Simulation summary

1. RuAl (CsCl prototype), Σ5 (310)[001] symmetric tilt GB, Mo on Ru site, substituting for Ru 0.6 Å from the boundary plane, one solute atom per 0.84 nm²: DFT-r2SCAN (remark: not checked against measurements) segregation energy from a substitutional site in bulk RuAl (negative if bound) -0.59 eV
2. Al_Ru substitutional defect at the coincidence-site interface of RuAl(110) and Ta-terminated WC-structured TaN(0001), one antisite atom per 1.51 nm², matched at 6:10 surface cells, rotated by 24.7°, TaN strained by 1.6% and -0.5%: RPBE (remark: not checked against measurements; an idealized interface, with no sites tried inside the TaN) segregation energy from a substitutional site in bulk RuAl (negative if bound) (most stable site) 0.03 eV
3. Mn substituting for Ru at the coincidence interface of RuAl(110) with N-terminated TiN(111), one solute atom per 1.64 nm², matched at 13:21 surface cells, rotated by 11.3°, TiN strained by 1.7% and -1.2%: RPBE (remark: not checked against measurements; an idealized interface, with no sites tried inside the TiN) segregation energy from a substitutional site in bulk RuAl (negative if bound) (most stable site) -0.68 eV
4. P substituting for Ru at the metastable form of the coincidence interface of RuAl(110) with O-terminated α-quartz SiO2(0001), one solute atom per 1.26 nm², matched at 10:6 surface cells, rotated by 0°, SiO2 strained by 1.1% and -1%: RPBE (remark: not checked against measurements; an idealized interface, with no sites tried inside the SiO2; the partner has distorted; the clean interface may be only metastable; the host has moments that may be an artifact; the interface was relaxed in a higher electronic state) segregation energy from a substitutional site in bulk RuAl (negative if bound) (most stable site) -3.71 eV